First-principles data

## monoclinic lithium lead selenide (Li2Pb3Se4) in C2/m
r²SCAN+rVV10 shifted to the HSE06 gap results
refractive index at 589 nm for light polarized nearly perpendicular to the ab plane: 3.95
refractive index for 589 nm light polarised parallel to the b-axis: 4.22
principal refractive index at 589 nm (3° from a): 4.29

## triclinic Rb1 Sb2 Te4 in P-1
r²SCAN+rVV10 results
E_hull: 0.0 meV atom⁻¹
cohesion energy: 2.75 eV per atom
calculated density: 5.56 g cm⁻³
formation energy with SOC: -0.394 eV per atom

## monoclinic F1 H1 I1 K1 in Cm
r²SCAN+rVV10 results
F 2p electron count per atom (filled states): 5.6
mean energy of the filled fluorine 2p states measured from the valence band edge: -5.45 eV

## orthorhombic francium holmium cadmium selenide (FrHoCdSe3) in Cmcm
r²SCAN+rVV10 results
nearest-neighbour bond length d(Cd–Se): 2.59 Å
nearest-neighbour bond length d(Ho–Se): 2.88 Å
nearest-neighbour bond length d(Fr–Se): 3.67 Å